Q: What does diffusion Monte Carlo on cohesion (with LDA's fixed nodes, against r²SCAN+rVV10) give for monoclinic Zr2Se3S3 [Pm]?
A: The DMC correction to the cohesive energy is -0.06 eV/atom.

Q: What does diffusion Monte Carlo on cohesion (with LDA's fixed nodes, against r²SCAN) give for rhombohedral Ba2Sr(PO4)2 [R-3m]?
A: The DMC correction to the cohesive energy is -0.06 eV/atom.

Task: estimate the diffusion Monte Carlo on cohesion (with LDA's fixed nodes, against r²SCAN) result for monoclinic Ca2P2S6 [P2_1/c].
Answer: DMC correction to the cohesive energy -0.07 eV/atom

Q: What does diffusion Monte Carlo on cohesion (with LDA's fixed nodes, against r²SCAN) give for wurtzite AlN [P63mc]?
A: The DMC correction to the cohesive energy is 0.01 eV/atom.

Q: What does diffusion Monte Carlo on cohesion (with LDA's fixed nodes, against r²SCAN) give for calcite-type SrCO3 [R-3c]?
A: The DMC correction to the cohesive energy is -0.05 eV/atom.

Task: estimate the diffusion Monte Carlo on cohesion (with LDA's fixed nodes, against r²SCAN) result for anti-Ruddlesden-Popper Sr4Sb2O [I4/mmm].
Answer: DMC correction to the cohesive energy -0.14 eV/atom

Q: What does diffusion Monte Carlo on cohesion (with LDA's fixed nodes, against r²SCAN) give for monoclinic Sr2BeN2 [C2/m]?
A: The DMC correction to the cohesive energy is -0.18 eV/atom.

Q: What does diffusion Monte Carlo on cohesion (with LDA's fixed nodes, against r²SCAN) give for triclinic Al17O21N3 [P1]?
A: The DMC correction to the cohesive energy is 0.03 eV/atom.